Simulation summary

Compound	Theory	Remark	Transition-state energy relative to the separately adsorbed reactants [eV]
reaction Mo(PhMe)2* + O* → Mo(cyclo[C(CH2)CHCHCHCHCH])(PhMe)* + OH* on Mo(110)	optB88-vdW//rev-vdW-DF2	the same calculation in rev-vdW-DF2 missed its lab check	1.31
conversion of H2O* + O* into 2 OH* on the Ru(10-15) slab	optB88-vdW//rev-vdW-DF2	the same calculation in rev-vdW-DF2 missed its lab check; the barrier may be too low, as DFT didn't follow the whole path	0.45